- ordered Al0.8In0.2P0.4Sb0.6 (No. 44), uniaxial [001] strain of -0.75%: MACE-MPA-0 (machine-learned potential) average volume per atom 26.7 Å³/atom
- Ir5Cu (No. 123): PBEsol+SOC DOS near EF (about ±0.2 eV) 0.949 states/eV per atom
- Tl2PdS2 (No. 36): PBEsol average volume per atom 23.7 Å³/atom
- TiAl3-type TaPd3, under 20 GPa pressure: r2SCAN ΔV/V0 -6.971 %
- β-Li3TaO4 (No. 15), uniaxial [001] strain of -1%: PBEsol electron band mass 1.46 m_0
- Zn2TiTe4 (No. 121): r2SCAN average volume per atom 31.6 Å³/atom
- Pb7Se5Te2 (R3m): HSE06 calculated E_gap 1.13 eV
- Cd4MgS5 (I-4m2): PBEsol static dielectric constant κ 9.0
- WRh2Al (No. 123), +2% biaxial strain parallel to (100), zero out-of-plane strain: vdW-DF-cx DOS near EF (about ±0.2 eV) 0.351 states/eV per atom, mean Fermi velocity ⟨vF⟩ 5.494 10⁵ m/s
- SrHg2Sn2 (P21/m): PET-OMat-S (machine-learned potential) (remark: without LO-TO splitting) ω_max(Γ) 144 1/cm
- AgPbOBr (P4/nmm), at 4 GPa: r²SCAN+rVV10 average volume per atom 22.5 Å³/atom
- AlTi4W5 (No. 123): EAM (force field) (remark: doubtful: it relaxed to a cell whose proportions differ from the given one's by over 8%; without LO-TO splitting) ω_max(Γ) 275 1/cm